Simulation summary

| Compound | Symmetry | Case | Method | Remark | Isotropic hyperfine parameter a for ²⁷Al [MHz] | b(²⁷Al) = (A∥ − A_iso)/2 [MHz] |
|---|---|---|---|---|---|---|
| wurtzite AlN | P63mc | Os on Al's site, charge -2, spin 3/2, about C3v symmetry, nucleus: Al with 4 N at 1.83 to 1.92 Å, 3.09 Å from the atom with the most spin, mean of 6 alike | HSE | the isotropic part lacks core polarization | -1.98 | 0.66 |